Computed values

HISS gives an O vacancy near the interface of amorphous Al2O3 on amorphous SiO2 (0.5 Å into the amorphous SiO2 from interface 1, total charge 0, reaction: the O vacancy + H2 → 2 H on its cations) (remark: one path at one site in one model; not checked against measurements) an E_IS relative to neutral site + H2(g) of 0.00 eV, an apparent activation energy relative to the separated neutral site and gas-phase H2 of 2.54 eV and a relative energy of the final state (zero: separated neutral site and H2 gas molecule) of -0.45 eV.
r2SCAN+rVV10 gives the etch step (*C)3Si• + CHF3(g) → (*C)3SiF + CHF2(g) (the dangling bond taking F from CHF3) on (0001) face of 4H-SiC with one hydrogen atom bonded to every surface silicon atom (cell area 0.98 nm²) (remark: on the hexagonally stacked one of this polytype's two terraces) a ΔE_ZPE, adsorbed reactant to TS of -0.07 eV, a vibrational zero-point correction to the saddle-point energy relative to the infinitely separated reactants of -0.06 eV, a ZPE correction to the reactant adsorption energy of 0.01 eV and a ΔZPE of reaction (isolated reactants to isolated products) of -0.07 eV.
HSE06 predicts that the Ir_Ga defect in monoclinic gallium(III) oxide (charge +1, spin 1/2, on the Ga site with 6 O at a mean 2.00 Å, about Cs symmetry, nucleus: Ga with 6 O at 1.92 to 2.10 Å, 3.1 Å from the atom with the most spin, mean of 2 alike) (remark: the isotropic part lacks core polarization) has a ⁶⁹Ga isotropic hyperfine coupling of -9.23 MHz and an anisotropic part (A∥ − a_iso)/2 of the ⁶⁹Ga hyperfine interaction of 0.42 MHz.
r2SCAN+rVV10 predicts that pristine rutile GeO2(110) after adsorption of 0.9 HCl/nm² (1.07 nm² supercell) (remark: sensitive to the slab's thickness) has a Q_Bader (mean, before modification) of surface O that ends up bonded to 1 added H of -1.23 e, a mean Bader charge of surface O bonded to 1 added H, after modification of -1.25 e, an initial mean bond distance to back-bonded Ge neighbors, intact bonds, for surface O that takes up 1 added H of 1.787 Å and an average backbond length to Ge after the modification for surface O bound to 1 of the added H (intact backbonds only) of 1.927 Å.
HSE06 ΔSCF on r2SCAN+rVV10 geometries predicts that a surface Zn atom (bonded to 3 O, and to N of the adsorbate; 1.3 Å below the adsorbate-free surface's top heavy atom) beside intact adsorbed HNMe2 on hydroxylated w-ZnO(0001) with a bridging OH coverage of 5.6 nm⁻² (θ = 0.92 nm⁻²) (remark: the slab has an unscreened polarization field; the slab's own field lowers the top's lines by roughly 0.2 eV against the substrate's; a bond of the surface opens) has a ΔE_B(Zn 2p3/2) relative to the substrate line of 0.27 eV.
r²SCAN predicts that the B_Ga-Mn_Ga associate in alpha-gallium nitride (charge +2, Cs symmetry, local vibrational mode: the 7th highest of 8 found about its light atoms, in a phonon gap) has a fractional contribution to the mode's kinetic energy from the largest contributor of 3 nitrogen atoms 1.53 Å from the defect's boron of 0.26, a mode kinetic energy fraction on N at 1.53 Å from the defect B atom (2nd highest value among 3 such neighbors) of 0.26, a fraction of the mode's kinetic energy localized on the defect's B atom of 0.19 and a mode kinetic energy fraction on N at 1.53 Å from the defect B atom (3rd highest value among 3 such neighbors) of 0.11.
optB88-vdW//rev-vdW-DF2 predicts that Ni(CH3N(CH3)CH2C(CH3)O)(dmap) adsorbed on Al/Ni-terminated NiAl(110) precovered with 4.9 Al(CH3) per nm² (1.64 nm² cell, dmap: 1-dimethylamino-2-propoxide) (remark: the same calculation in rev-vdW-DF2 missed its lab check on clean surfaces; close to its periodic image, so may depend on the cell's size) has a formation energy referenced to solid Ni and gas-phase CH4, H2O, NH3 and H2 of 8.83 eV and a change in adsorption energy relative to the clean surface (positive = weaker binding) of 1.77 eV.
RPBE//r2SCAN+rVV10 gives the ligand transfer F* + In(CH3)3 → CH3* + InF(CH3)2, which hands CH3 to a top Mg atom (originally bonded to 5 F) on MgF2(110) (1.58 nm² cell) (remark: not checked against measurements; the ligand ends on another atom) an energy of reaction between the separated reactants and the separated products of 1.68 eV.
LAK ΔSCF on r2SCAN geometries predicts that a Ti atom (bonded to 5 N at 2.02 to 2.17 Å and 1 O at 2.18 Å; bonded to the added O; 4.2 Å into the electrode from the electrode's outer plane) at O on N's site (4.2 Å into the electrode from the electrode's outer plane) in a stack of m-HfO2(010) with TiN(001) top and bottom electrodes (remark: atoms' shifts narrowly missed their lab check; one small model of the interface; the stack has a lower, rebuilt form) has a ΔE_B(Ti 2p) relative to the same atom in the defect-free system of -0.03 eV.
r²SCAN gives the Ga_Mg defect in MgO (magnesium oxide) (Fm-3m) (spin magnetic moments of 1 and 0 μB in charge states 0 and -1, respectively) (remark: one charge is never the lowest (negative U)) a configuration-coordinate difference ΔQ between the q = 0 and q = -1 equilibrium geometries of 1.46 amu^½ Å and a largest atomic displacement between the 0 and -1 charge states of 0.13 Å.
PBE0-D3(BJ)//ωB97X-D3(BJ) predicts that the gas-phase ligand exchange PtH(CH3)(cod) + SiH4 → PtH2(cod) + SiH3CH3 (cod: 1,5-cyclooctadiene) (remark: not checked against measurements) has a 298 K enthalpy of the transition structure for elementary step 1 of 2 on the singlet PES relative to infinitely separated reactants of 34.5 kJ mol⁻¹.
r2SCAN on r2SCAN+rVV10 geometries gives one Ar atom in SiN:H (Si-rich, amorphous, H content 13 at.%, model Si52N56H16) (at one cell's bottleneck, in a ring of 6 Si and 4 N atoms, centred 1.04 Å from the nearest atom of the undisturbed glass, closest contact Ar to Si 2.35 Å) (remark: not checked against measurements; the glass is a bond-switching model; bonds of the glass change) a permeation barrier (highest point on the lowest-barrier path through the glass, relative to the free gas) of 7.69 eV and an E_TS − E_min for diffusion (TS: highest point of the easiest path through the glass, min: lowest-energy site) of 7.62 eV.